DFT results

Within rev-vdW-DF2, the reaction Rh(CH2CHCHCH)(Cp)* → Rh(Cp)* + CH2CHCHCH* on Rh(111) is found to have a Rh-C distance in the transition state (breaking bond) of 2.63 Å, a magnitude of the transition state's imaginary frequency (rigid slab) of 87 cm-1, a net Bader charge on the adsorbate in the transition state of -0.02 e and a zero-point correction to the forward barrier of -0.04 eV.